{"compound": "NbCoNiAl", "space_group": "#216", "method": "DFT-HSE06", "magnetic moment [μB/atom]": 0.66}